Calculated properties

| compound | symmetry | functional | remark | ΔEf [eV per atom] |
|---|---|---|---|---|
| triclinic HfSe2Cl2 | P-1 | HSE06+D3(BJ) | - | -1.47 |
| monoclinic LiCd2InTeSe3 | Cm | LAK | doubtful: it includes the strain energy of another functional's geometry | -0.88 |
| cubic intermetallic Zr6PtIn | Pm-3 | vdW-DF-cx | - | -0.42 |
| BaIn2S2Se2 | Cccm | LAK | doubtful: it includes the strain energy of another functional's geometry | -1.33 |
| orthorhombic WSiC2 | Pmc21 | MS2 | doubtful: it includes the strain energy of another functional's geometry | 0.45 |
| rhombohedral gallium aluminum phosphide GaAlP2 | R3m | AM05 | - | -0.47 |
| SrCuPtGe2 | I-4m2 | DFT (r2SCAN) | - | -0.60 |
| tetragonal barium palladium hydride Ba2PdH4 | I4/mmm | MACE-MPA-0 (machine-learned potential) | - | -0.56 |
| trigonal niobium carbide Nb3C2 | P-3m1 | DFT (r2SCAN) | - | -0.62 |
| orthorhombic intermetallic WMoRh2 | Pmmm | hybrid DFT (HSE06) | - | -0.23 |
| monoclinic gold tin bismuth antimonide Au3Sn6Bi2Sb | C2/m | r2SCAN+SOC | doubtful: it includes the strain energy of another functional's geometry | -0.01 |
| monoclinic SnSb2O6 | C2/c | hybrid DFT (HSE06) | - | -1.28 |